Simulation summary

LDA predicts that an ultrathin sheet of aluminium monoselenide (AlSe) [#12] (thickness of 5 layers) has a valence band maximum below the vacuum level of 5.04 eV.
PBE predicts that the (100) surface plane of zinc tin trioxide (ZnSnO₃) [#12] (12.6-Å-thick slab) has a valence band maximum below the vacuum level of 6.16 eV.
PW91 predicts that orthorhombic perovskite strontium zirconium trioxide(100) [#62] (8.7-Å-thick slab) has a valence band maximum below the vacuum level of 5.58 eV.
HSE06 gives an ultrathin sheet of In6 S3 Se2 Te1 [#8] (thickness of 2 layers) (remark: doubtful) a valence band maximum below the vacuum level of 6.42 eV.